| formula | space group | system | theory | remark | result |
|---|---|---|---|---|---|
| Ag2GeO3(100) surface | #59 | film thickness 4.6 Å | PBEsol | - | γ_surf 0.8 J m-2 |
| wurtzite GaN | P63mc | Zn substituting for Ga, 5.56% Zn | PBE | doubtful | total magnetic moment per cell 0.315 μB; max. atomic spin moment ms 0.034 μB |
| K2BiSbO6 | R3 | - | PBE | - | static dielectric constant κ 9 |
| 4H-SiC | P63mc | Bi substituting for Si (site 1 of 2), 1 in 16 | PBEsol | - | energy of substitution 6.5 eV |
| ZrTi3Si8 | #38 | neutral Si vacancy (next to 2 Si, 4 Ti and 2 Zr), periodic cell with 36 atoms | PBEsol | - | DOS within ~0.4 eV of EF 0.306 states/eV per atom |
| TaSnSe4 | #10 | two-dimensional crystal, 1-layer | optB86b-vdW | doubtful: it includes the strain energy of another functional's geometry | ΔEf -0.4 eV atom⁻¹ |
| IrCoCu2Al4 | #35 | neutral Al vacancy (site 3 of 3), 32-atom host supercell, chemical potentials taken from the elemental phases | PBEsol | - | defect formation energy 2.9 eV |
| Bi2Sb2SeTe5 | #6 | - | GLLB-SC | - | orientationally averaged effective hole mass (harmonic average) 0.087 m_0 |
| CdZnTe2 | #156 | Al-on-Zn substitution, biaxial ε∥ = +1.5% on (0001), doping level 1/9 | MACE-MPA-0 (machine-learned potential) | - | energy of substitution 0.4 eV |
| vacancy-ordered double perovskite Rb2PtI6(111) surface | - | film thickness 12.9 Å | r2SCAN | - | valence band maximum below the vacuum level 5.7 eV |
| Fe3AlH | #221 | - | PBEsol | - | lattice constant a 3.636 Å |
| Cd3F2BrCl3 | #42 | - | PBE | - | ΔEf -1.4 eV atom⁻¹ |
| In2GaAlO6 | #146 | neutral Li interstitial, 40-atom host supercell, chemical potentials taken from the elemental phases | AM05 | doubtful: it includes the strain energy of another functional's geometry | defect formation energy 0.2 eV |
| BN | Fmm2 | sheet, 2 layers | rev-vdW-DF2 | - | cleaving energy 0.4 J m-2 |
| NiCu2(110) surface | #225 | film thickness 11.4 Å | r2SCAN | - | WF 4.8 eV |
| Ga2S2Te | #109 | neutral Ga vacancy, periodic cell with 30 atoms | PBE+D3(BJ) | - | total magnetic moment per cell 0.930 μB; max. atomic spin moment ms 0.181 μB |
| AuCuSn2(10-10) surface | #164 | film thickness 7.3 Å | PBEsol | - | WF 4.2 eV |
| Ga2AlN2P | #8 | neutral P interstitial, 24-atom host supercell, chemical potentials taken from the elemental phases | PBEsol | - | defect formation energy 3.3 eV |
| Si2CGe(11-20) surface | #156 | film thickness 6.9 Å | PET-OMat-S (machine-learned potential) | - | γ_surf 0.4 J m-2 |
| InAlO3 | C2/m | - | SevenNet-0 (machine-learned potential) | - | volume 12 Å³/atom |
| CdO | - | (10-10) thin film, thickness ~12 Å, Mg replacing the outermost Cd atoms | HSE06@PBE | - | calculated E_gap 1.6 eV |
| hcp Fe(0001) surface | - | film thickness 7.7 Å | LDA | doubtful | DOS within ~0.2 eV of EF 1.633 states/eV per atom |
| Zr6AlSn | #200 | neutral Zr vacancy, 32-atom host supercell, chemical potentials taken from the elemental phases | r2SCAN | - | defect formation energy 1.9 eV |
| WTiO4 | #65 | - | PBE | - | DOS within ~0.2 eV of EF 0.626 states/eV per atom |